| Crystal | Space group | Case | Theory | Remark | me* [m_e] | experiment |
|---|---|---|---|---|---|---|
| zinc silicon nitride | R3m | - | DFT-PBE | - | 0.24 | - |
| cubic potassium calcium trifluoride | - | - | DFT-PBE | - | 0.57 | - |
| RbYTe2 | R-3m | - | DFT-r2SCAN | - | 0.47 | - |
| Ga2AlP2Sb | I-4m2 | - | DFT-PBEsol | - | 0.10 | - |
| AlBN2 | R3m | (0001) biaxial strain, ε = +3% | DFT-PBEsol | - | 0.40 | - |
| O3-lithium cobalt dioxide | - | (10-10) biaxial strain, ε = -3% | DFT-r2SCAN | - | 1.70 | - |
| rock-salt BaTe | Fm-3m | - | PBE+D3(BJ) | - | 0.37 | - |
| TiSiO4 | I-4m2 | - | DFT-PBEsol | doubtful | 1.06 | - |
| zinc-blende ZnS | - | 4.5 GPa | AM05 | - | 0.18 | ZnS (zincblende, F-43m) at ambient pressure: electron mass = 0.34 m_e (average mass at zone centre) |
| KNa2CuO2 | I4mm | - | DFT-PBEsol | - | 0.73 | - |
| ordered In0.5Sc0.5N | P-4m2 | fixed InGaN2 cell | PW91+SOC | - | 0.30 | - |
| ordered In0.5Al0.5N | R-3m | applied [1-100]–[0001] shear of +3.38% | DFT (LDA) | - | 0.32 | - |